DFT results

1. Ti8CuAgZn2 intermetallic (No. 139): HSE03 density of electronic states g(E) within roughly 0.4 eV on either side of the Fermi level 0.553 states/eV per atom, ΔH_mix relative to Ti4AgZn (P4/mmm) and Ti4CuZn (P4/mmm) 10.00 meV/atom